Cs3NiCl5 (I4/mcm, no. 140) by r2SCAN+U → formation enthalpy -1.8 eV atom⁻¹
TcAl6 (Cmcm) by DFT (r2SCAN) → formation enthalpy -0.3 eV atom⁻¹
Li4Fe4N5 (I-4m2) by DFT (r2SCAN) → formation enthalpy -0.3 eV atom⁻¹
Mn4NbS8 (Cm, no. 8) by DFT (r2SCAN) → formation enthalpy -0.9 eV atom⁻¹
YAuCl6 (C2, no. 5) by DFT (r2SCAN) → formation enthalpy -1.5 eV atom⁻¹
KLi2FeF6 (I4mm, no. 107) by r2SCAN+U → formation enthalpy -2.9 eV atom⁻¹
MnCrO2(OH)2 (Fdd2, no. 43) by r2SCAN+U → formation enthalpy -1.8 eV atom⁻¹
CdMn2O4 (I41/a) by DFT (r2SCAN) → formation enthalpy -1.9 eV atom⁻¹
NaNi12B6 (R-3m, no. 166) by DFT (PBE) → formation enthalpy -0.3 eV atom⁻¹
Rb2PtO2 (Immm, no. 71), spin polarisation off by DFT (r2SCAN) → formation enthalpy -1.1 eV atom⁻¹
Ba2YAlO5 (P21/m, no. 11) by DFT (r2SCAN) → formation enthalpy -3.4 eV atom⁻¹
HfOs2 (Fd-3m, no. 227) by DFT (r2SCAN) → formation enthalpy -0.4 eV atom⁻¹